Task: estimate the ωB97M-V//ωB97X-D3(BJ) result for gaseous Co(MeCp)(C4H6)⁻ (doublet, rearranged, anion of: (butadiene)(methylcyclopentadienyl)cobalt) (remark: a ground state's spin is unsure).
Answer: electronic spin-state splitting E_quartet − E_doublet 0.11 eV